Within hybrid DFT (HSE06), orthorhombic Ge3Se2S [#38] is found to have a D(E) averaged from about 0.2 eV below to about 0.2 eV above EF of 0.044 states/eV per atom. Within mBJ, orthorhombic silver indium telluride [#33] is found to have a median energy of optical transitions of 4.273 eV. tetragonal Co2Mn [#140] was studied in MACE-MPA-0 (machine-learned potential), where its lowest optical-branch frequency at the BZ center (negative for an imaginary mode) equals 111.3 1/cm. monoclinic KAuCdS2 [#13] (uniaxial [100] strain of -0.5%) was studied in DFT (r2SCAN), where its effective mass of electrons equals 0.42 m0.